First-principles data

optB88-vdW//rev-vdW-DF2 run on MoO2(C2H4)I* dissociation into MoO2I* and C2H4* on Mo(110) (remark: this method puts whole depositions too far uphill; a bond is so stretched that an adsorbate may be little more than its pieces) finished: surface reaction energy ΔE, each adsorbate in its own cell = -0.43 eV
r2SCAN+rVV10//rev-vdW-DF2 run on surface reaction RuO2_ads → RuO_ads + O_ads on single-crystal Ru(0001) (remark: this method puts whole depositions too far uphill) finished: surface reaction energy ΔE, each adsorbate in its own cell = -0.41 eV
optB88-vdW//r2SCAN+rVV10 run on amorphous SiO2 with 4.1 OH per 100 Å² of surface, reaction [C2H3O2]* + Mo(C6H6)2 → [C2H3O2]Mo(C6H6)* + C6H6 at a full inhibitor layer of acetic acid (bound by AcOH + OH* → C2H3O2* + H2O; 3.4 per nm²), supercell area of 1.45 nm² (remark: not checked against measurements; a structure isn't fully relaxed; one patch of a glass that a learned potential made; the slab has a lower form) finished: energy of the separated products relative to the separated reactants = 1.09 eV
rev-vdW-DF2//r2SCAN+rVV10 run on hydrogen-terminated Si(001)-2×1 surface, in-plane strain −1.5% (positive = tensile), reaction SiH2(g) + H* → SiH3* (insertion in a surface bond) at a surface Si atom, surface supercell of 2.29 nm² (remark: not checked against measurements; a structure isn't fully relaxed) finished: reaction energy relative to the separated reactants = -2.75 eV
optB88-vdW//rev-vdW-DF2 run on CH3C(O)NC* dissociation into CH3CO* and CN* on Rh(111) (remark: not checked against measurements) finished: surface reaction energy ΔE, each adsorbate in its own cell = 0.35 eV
r2SCAN+rVV10 run on amorphous Al2O3 with 7.2 OH per 100 Å² of surface, reaction [C2H3O2]* + WF6 → F* + [C2H3O2]WF5* at a full inhibitor layer of acetic acid (bound by AcOH + OH* → C2H3O2* + H2O; 5.4 per nm²), supercell area of 1.11 nm² (remark: not checked against measurements; one patch of a glass that a learned potential made; other bonds change too; the reference layer relaxed to a lower form; the slab has a lower form) finished: reaction energy to the adsorbed products, relative to the separated reactants = 0.02 eV
optB88-vdW//rev-vdW-DF2 run on the reaction SiH2F* → SiHF* + H* on Si/Ti-terminated C54-TiSi2(131) (axes a < b < c) (remark: not checked against measurements) finished: surface reaction energy ΔE, each adsorbate in its own cell = 0.12 eV
rev-vdW-DF2//r2SCAN+rVV10 run on clean W(110), reaction [S]* + Mo(CO)6 → [S]Mo(CO)5* + CO at a full inhibitor layer of benzenethiol (bound by PhSH → C6H5* + S* + ½ H2; 2.0 per nm²), supercell area of 1.48 nm² (remark: not checked against measurements) finished: reaction energy to the adsorbed products, relative to the separated reactants = -1.20 eV, energy of the separated products relative to the separated reactants = 0.45 eV
optB88-vdW//r2SCAN+rVV10 run on model native oxide of W: a-WO3, 4.1 OH nm⁻², reaction RuCp2 → Ru(C5H5)* + C5H5* (RuCp2 = bis(cyclopentadienyl)ruthenium), supercell area of 1.46 nm² (remark: not checked against measurements; one patch of a glass that a learned potential made) finished: reaction energy to the adsorbed products, relative to the separated reactants = 1.54 eV
rev-vdW-DF2//r2SCAN+rVV10 run on clean Si(001)-2x1, one Sn in the nearest non-bonded like site of the top layer, reaction AsH3(g) → AsH2* + H* (dissociative adsorption) at the two atoms of one dimer (bare Si and bare Si), surface supercell of 2.36 nm² (remark: not checked against measurements) finished: reaction energy relative to the separated reactants = -2.23 eV
r2SCAN+rVV10//rev-vdW-DF2 run on SiF3I(a) → SiF3(a) + I(a) on NiSi(111)-Ni/Si (remark: not checked against measurements) finished: surface reaction energy ΔE, each adsorbate in its own cell = -1.68 eV
RPBE//rev-vdW-DF2 run on reaction Cu(cod)* → Cu* + cod* on Cu(111), cod: 1,5-cyclooctadiene (remark: this method puts whole depositions too far uphill) finished: surface reaction energy ΔE, each adsorbate in its own cell = 0.91 eV
RPBE//rev-vdW-DF2 run on ring-opening of surface-bound cyclo[CCHCHCHCH] into CHCHCHCHC* on the aluminum/rhodium-terminated (110) facet of RhAl (remark: not checked against measurements) finished: surface reaction energy ΔE, each adsorbate in its own cell = 0.50 eV
optB88-vdW//r2SCAN+rVV10 run on bare (100) face of TiN, reaction Ru(tmm)(CO)3 → Ru(tmm)(CO)2* + CO* (Ru(tmm)(CO)3 = tricarbonyl(trimethylenemethane)ruthenium) at a full inhibitor layer of 1-hexyne (bound by BuCCH → C6H9* + ½ H2; 5.6 per nm²), less one molecule per cell,, supercell area of 1.78 nm² (remark: not checked against measurements) finished: reaction energy to the adsorbed products, relative to the separated reactants = -0.18 eV